formula & space group & case & method & remark & result \\
\hline
3C-SiC & - & Mg incorporated on the Si sublattice (MgSi), total magnetic moment 3 μB for q = +1 and 2 μB for q = 0 & HISS & the carrier changes its orbital on the way; from an extrapolated curve; such barriers missed their lab check, and real ones can be far lower & classical thermal barrier for electron capture from the 1D configuration-coordinate model, starting charge state +1 1.30 eV \\
GaN & - & complex formed by the F interstitial and Sc incorporated on the Ga sublattice (Fᵢ–Sc_Ga), total magnetic moment 0 μB for q = +1 and 1 μB for q = 0 & HISS & the same atoms are lower as another defect; a lower electronic state was found; one charge is never the lowest (negative U); one vibration describes it poorly; such barriers missed their lab check, and real ones can be far lower & classical thermal barrier for electron capture from the 1D configuration-coordinate model, starting charge state +1 0.14 eV; classical barrier to hole trapping by the defect in charge state 0, from configuration-coordinate curves 0.45 eV \\
ordered Hf₀.₅Zr₀.₅O₂ & Pc, No. 7 & Sr incorporated on the Hf sublattice (SrHf), total magnetic moment 1 μB for q = -1 and 0 μB for q = -2 & HISS & one charge is never the lowest (negative U); such barriers missed their lab check, and real ones can be far lower & classical thermal barrier for electron capture from the 1D configuration-coordinate model, starting charge state -1 1.34 eV; Marcus electron-capture barrier, q = -1 1.78 eV \\
baddeleyite-type HfO₂ & - & complex formed by N incorporated on the O sublattice and N incorporated on the O sublattice (NO–NO), 3-fold Hf-coordinated O site (mean distance 2.08 Å) and 3-fold Hf-coordinated O site (mean distance 2.08 Å), total magnetic moment 0 μB for q = 0 and 1 μB for q = -1, metastable configuration for q = -1 & r²SCAN & it has rearranged away from the named sites; one charge is never the lowest (negative U); the host also self-traps holes; such barriers missed their lab check, and real ones can be far lower & classical barrier to hole trapping by the defect in charge state -1, from configuration-coordinate curves 2.40 eV \\
monoclinic InGaZnO₄ & P2/m, No. 10 & complex formed by Li incorporated on the Zn sublattice and Li incorporated on the Zn sublattice (LiZn–LiZn), cation-ordered structure, total magnetic moment 0 μB for q = 0 and 1 μB for q = -1, metastable configuration at q = -1 & HISS & one vibration describes it poorly; such barriers missed their lab check, and real ones can be far lower & classical barrier to hole trapping by the defect in charge state -1, from configuration-coordinate curves 1.29 eV \\
c-In₂O₃ & - & Ag incorporated on the In sublattice (AgIn), on In bonded to 6 O at 2.19 Å on average, magnetization 0 μB per cell at charge 0 and 1 μB per cell at charge -1 & r²SCAN & such barriers missed their lab check, and real ones can be far lower & classical thermal barrier for electron capture from the 1D configuration-coordinate model, starting charge state 0 0.12 eV; Marcus electron-capture barrier, q = 0 0.12 eV \\
anatase TiO2 & I41/amd & vacancy of Ti, net spin 2 μB at charge 0 and 1 μB at charge -1, in a metastable form at charge -1 & r²SCAN & one charge is never the lowest (negative U); the host also self-traps holes; from an extrapolated curve; such barriers missed their lab check, and real ones can be far lower & classical barrier to hole trapping by the defect in charge state -1, from configuration-coordinate curves 0.01 eV; Marcus activation energy for hole capture by the defect in charge state -1 0.00 eV \\
beta-Si₃N₄ & - & complex formed by a vacant N site and P incorporated on the Si sublattice (VN–PSi), on N bonded to 3 Si at 1.74 Å on average, magnetization 1 μB per cell at charge +1 and 0 μB per cell at charge 0 & r²SCAN & one charge is never the lowest (negative U); from an extrapolated curve; such barriers missed their lab check, and real ones can be far lower & classical barrier to hole trapping by the defect in charge state 0, from configuration-coordinate curves 0.02 eV \\